ScBa₂O₃F [I4mm, no. 107], V_F defect
functional: r2SCAN with HSE06 band edges
ZPL energy for hole capture by the 0 charge state: 3.14 eV
lattice reorganization energy λ (h⁺ capture, initial q = 0): 0.74 eV
average vibrational quantum for hole capture by a center of charge 0: 47 meV
lower limit of the Huang-Rhys parameter for hole capture at q = 0: 15.8
classical barrier height E_b for nonradiative h⁺ capture at q = 0: 1.94 eV
peak emission energy E_em for hole capture at charge 0 (if radiative): 2.40 eV

Hg₄MgSe₅ [I-4m2, no. 119], (001) surface plane, a half-occupied layer of Hg termination above Se, Hg, Se, Hg, Se and Hg and, on the other side, a half-occupied layer of Hg termination above Se and Mg
functional: r2SCAN+rVV10
mean surface energy γ: 0.27 J/m²
tensile surface stress averaged over both faces and all in-plane directions: 0.2 N/m